crystal  symmetry  system  functional  remark  result
ordered W₀.₅Mo₀.₅S₂  P-6m2, #187  uniaxial strain ε = +2% along [11-20]  GFN1-xTB (tight binding)  doubtful: it relaxed to a cell whose proportions differ from the given one's by over 8%  energy relative to the unstrained cell 3.375 meV/atom; uniaxial stress, positive in tension 3.061 GPa
Ba3SrSn4O12  Pmm2  +1.2% uniaxial strain along [100]  rigid-ion Morse (force field)  doubtful  energy relative to the unstrained cell 1.426 meV/atom; uniaxial stress, positive in tension 2.728 GPa
PdSeS  P2₁/c, #14  (001) in-plane biaxial strain of +1%, no out-of-plane cell relaxation  rev-vdW-DF2  -  energy relative to the unstrained cell 1.447 meV/atom; mean in-plane stress, positive in tension 1.263 GPa
MoCo2  Fd-3m  +1.5% uniaxial strain along [001], other dimensions held  LDA  doubtful  energy relative to the unstrained cell 3.665 meV/atom; uniaxial stress, positive in tension 6.891 GPa
ordered Si₀.₅Ge₀.₅  Ama2, #40  +1.5% shear, axes [001] and [010]  MACE-MPA-0 (machine-learned potential)  -  energy relative to the unstrained cell 0.885 meV/atom; shear stress 0.870 GPa
1T-HfS₂  -  uniaxial ε_[11-20] = +2%, ε⊥ = 0  PET-OMat-S+D3(BJ) (machine-learned potential)  -  energy relative to the unstrained cell 3.716 meV/atom; uniaxial stress, positive in tension 2.725 GPa
γ-Ge3N4  Fd-3m  +1.5% biaxial strain in the (001) plane  r2SCAN  -  energy relative to the unstrained cell 5.742 meV/atom; mean in-plane stress, positive in tension 6.044 GPa
ScIn2GaN4  Cm  -0.5% biaxial strain in the (001) plane  SevenNet-0 (machine-learned potential)  -  energy relative to the unstrained cell 0.454 meV/atom; mean in-plane stress, positive in tension -1.003 GPa
ordered Ga₀.₂₅In₀.₇₅N  Pm, #6  (001) in-plane biaxial strain of +2%  PET-MAD-S 1.6 (machine-learned potential)  -  energy relative to the unstrained cell 8.930 meV/atom; mean in-plane stress, positive in tension 4.891 GPa
pre-perovskite PbTiO3  I4/m  +3.6% biaxial strain in the (001) plane  PBEsol  -  energy relative to the unstrained cell 8.811 meV/atom; mean in-plane stress, positive in tension 2.626 GPa
2H-WSe₂  -  (0001) in-plane biaxial strain of -1.2%  vdW-DF-C09  -  energy relative to the unstrained cell 4.323 meV/atom; mean in-plane stress, positive in tension -2.954 GPa
Si₂GeO₆  C222, #21  uniaxial strain ε = +0.8% along [100]  rigid-ion Morse (force field)  -  energy relative to the unstrained cell 0.352 meV/atom; uniaxial stress, positive in tension 0.953 GPa